{"compound": "Bi2FeAlO6", "space_group": "R3", "system": "+0.75% isotropic strain within the (0001) plane", "method": "DFT-PBE", "cell volume per atom [Å^3/atom]": 12.4}
{"compound": "SnWO5", "space_group": "Pmc21", "method": "PET-OMat-S (machine-learned potential)", "remark": "doubtful", "cell volume per atom [Å^3/atom]": 13.8}
{"compound": "ordered AlP0.5As0.5", "space_group": "P-4m2", "method": "DFT (LDA)", "cell volume per atom [Å^3/atom]": 21.1}
{"compound": "Pt3Cu", "space_group": "Pmmm", "system": "at 7.5 GPa", "method": "DFT-PBE", "cell volume per atom [Å^3/atom]": 14.4}